First-principles data

| Compound | Symmetry | Theory | Volume [Å³/atom] |
|---|---|---|---|
| K3Cu2SiAs3 | P-62m | r2SCAN+rVV10 | 24.3 |